Simulation summary

orthorhombic LaCa2F7 [No. 44] was studied in DFT-r2SCAN, where its mass density equals 4.43 g/cm3, its decomposition energy (negative if stable) equals 65 meV atom⁻¹ and its cohesive energy equals 5.71 eV per atom. Within r2SCAN+rVV10, Cs2HgF4 [I4/mmm] is found to have a mass density of 5.91 g/cm3, a decomposition energy (negative if stable) of -5 meV atom⁻¹ and a cohesive energy of 3.29 eV per atom. Within DFT-HSE06, NdFeO3 [Pnma] (remark: 4f levels left out) is found to have a computed energy band gap of 3.62 eV. Measurements on it find an optical gap of 2.06 eV (orthorhombic). YAsOSe2 [P21/m] was studied in DFT-r2SCAN, where its ΔEf equals -1.77 eV per atom.